Simulation summary

Pt3S2Te2Se2, 2D sheet / AM05 / calculated bandgap energy 0.85 eV
Ca5Hg3 in Fmmm, In substituting for Hg (9-fold site), 1 in 12 / HSE06 hybrid DFT (remark: doubtful: it includes the strain energy of another functional's geometry) / substitution energy E_sub 0.30 eV
tetragonal Ti4Fe3Pd in P4/mmm, #123, neutral iron-site vacancy (VFe) (site 2 of 3), vs. pure elements, 32 atoms/cell / r²SCAN+rVV10 (remark: doubtful: it includes the strain energy of another functional's geometry) / E_f 1.40 eV
Y2Co2Ga in P4/mbm, neutral Ga vacancy, 30-atom cell / r²SCAN+rVV10 / density of states N(E) averaged over approximately EF ± 0.4 eV 0.817 states/eV per atom / electron spin polarization in an energy window around EF -33.63 % / total spin moment ms of the cell 11.71 Bohr magnetons / maximum local spin moment 1.415 Bohr magnetons
rhombohedral Sc2SbS in R3m, #160 / HSE06 hybrid DFT / density of states N(E) averaged over approximately EF ± 0.2 eV 0.458 states/eV per atom / mean Fermi speed 4.234 10⁵ m/s
tetragonal Hf3RuPd2 in P4/mmm, #123, (1 1 0) surface plane, slab thickness = 4.5 Å / r²SCAN+SOC / vacuum work function 3.83 eV
hexagonal Ca2PdCuP2 in P-6m2, #187, neutral oxygen interstitial defect (O_i), 24-site supercell / r2SCAN meta-GGA / maximum displacement of a host atom from its unrelaxed position 0.146 Å
RhCuAl2 in Fm-3m, Pb substituting for Al, 1 in 16 / r2SCAN meta-GGA / density of states N(E) averaged over approximately EF ± 0.4 eV 0.356 states/eV per atom
cubic Nb3Au in Pm-3n, #223 / DFT (PBEsol) / density of states N(E) averaged over approximately EF ± 0.4 eV 1.158 states/eV per atom
orthorhombic Pt2B in Fddd, #70, (0 1 0) surface plane, slab thickness = 6.4 Å / MS1 (remark: doubtful: it includes the strain energy of another functional's geometry) / γ_surf 1.70 J/m²
SrAl2As2 in P63/mmc, (11-20) surface, 4.0 Å film / HSE06 hybrid DFT / calculated lowest direct band-gap energy E_dir 1.264 eV
orthorhombic SrCrMn2F8 in Cmmm, #65, (0 1 0) surface plane, slab thickness = 11.1 Å / DFT-LDA (remark: not the ground state) / magnetization M 1.17 μB per atom
SrSc2O4 in Fd-3m, neutral Sr vacancy, 56-atom cell / r2SCAN meta-GGA / total spin moment ms of the cell 2 Bohr magnetons / maximum local spin moment 0.413 Bohr magnetons
CsBi2F7 in Cmmm, (100) surface, 10.9 Å film / HSE06 hybrid DFT / γ_surf 0.22 J/m²
triclinic Cu2HgBr3I in P1, #1, neutral bromine antisite on the iodine site (BrI), 35-site supercell / GFN1-xTB (tight binding) / calculated largest Eg near the Fermi energy 2.540 eV / calculated energy separation between the highest filled and lowest empty states 2.540 eV
monoclinic MgZn2SSe2 in Cm, #8 / HSE06 hybrid DFT / lattice parameter a 13.36 Å / unit-cell parameter b 4.012 Å / unit-cell parameter c 5.694 Å / calculated density 4.146 g/cm3 / nearest-neighbor distance averaged over all atoms 2.413 Å / mean bond length at the Mg site for 4-fold coordination 2.530 Å
cubic Cu3SbS4 in P-43m, #215, arsenic-for-sulfur substitution (AsS), 12.5% As doping / OFR2 / density of states N(E) averaged over approximately EF ± 0.4 eV 0.420 states/eV per atom
rhombohedral Mg6In8Ga in R-3, #148 / DFT-LDA / density of states N(E) averaged over approximately EF ± 0.4 eV 0.417 states/eV per atom
hexagonal ScAuIn in P-6m2, #187, (11-20) surface plane, slab thickness = 9.3 Å / HSE06 hybrid DFT (remark: doubtful: it includes the strain energy of another functional's geometry) / γ_surf 1.23 J/m²
monoclinic SrPdIn4 in P21/m, #11, nickel-for-palladium substitution (NiPd), 1/4 substitution / SevenNet-l3i5 (machine-learned potential) / substitution energy E_sub 0.86 eV
monoclinic TaPt5 in C2/m, #12, (1 1 0) surface plane, slab thickness = 14.1 Å / r²SCAN+SOC / calculated bandgap energy 0.00 eV
Ir4Co, slab model of the (0001) surface, t_film ≈ 11 Å, surface ∥ parent {111}_cubic, outermost Ir → Pt / DFT-LDA / vacuum work function 5.97 eV
tetragonal Sc4RhGa3 in P4/mmm, #123, (1 1 0) surface plane, slab thickness = 11.6 Å / r2SCAN meta-GGA / vacuum work function 3.99 eV
Y2PdAs2 in P63mc, (11-20) surface, 6.4 Å film / HSE06 hybrid DFT / calculated lowest direct band-gap energy E_dir 0.457 eV
triclinic Sn8Se5S3 in P1, #1 / r²SCAN+rVV10 / mean bond length at the Se site for 3-fold coordination 2.772 Å
monoclinic NiPtO4 in P2/m, #10 / r²SCAN+rVV10 / calculated density 8.302 g/cm3 / nearest-neighbor distance averaged over all atoms 1.909 Å / mean bond length at the Ni site for 6-fold coordination 1.898 Å / mean bond length at the Pt site for 6-fold coordination 2.011 Å
tetragonal RuPdGa2 in P4/mmm, #123, (1 1 0) surface plane, slab thickness = 4.3 Å / DFT-LDA / calculated bandgap energy 0.00 eV
monoclinic Mg2ZnS3 in Cc, #9, indium-for-magnesium substitution (InMg) (site 2 of 2), 1/12 substitution / DD-PBE0 / calculated largest Eg near the Fermi energy 2.600 eV / calculated energy separation between the highest filled and lowest empty states 1.047 eV / total spin moment ms of the cell 1 Bohr magnetons / maximum local spin moment 0.246 Bohr magnetons
trigonal Sn3As2Se6 in P-3, #147, neutral selenium-site vacancy (VSe), 33-site supercell / HISS / calculated largest Eg near the Fermi energy 1.435 eV / calculated energy separation between the highest filled and lowest empty states 1.435 eV
tetragonal TaW2 in I4/mmm, #139, neutral tantalum antisite on the tungsten site (TaW), 27-site supercell / r2SCAN meta-GGA / density of states N(E) averaged over approximately EF ± 0.4 eV 0.503 states/eV per atom
orthorhombic Sr3Pd in Cmcm, #63, hafnium-for-strontium substitution (HfSr) (14-fold site), 1/18 substitution / r2SCAN meta-GGA / lattice parameter a 4.221 Å / unit-cell parameter b 14.07 Å / unit-cell parameter c 10.38 Å / mean distance between the dopant and its 2 nearest neighbours 2.548 Å / volume change per atom -2.722 %
L12 TiIr3 in Pm-3m, (311) surface, 3.5 Å film / vdW-DF-C09 / density of states N(E) averaged over approximately EF ± 0.2 eV 1.355 states/eV per atom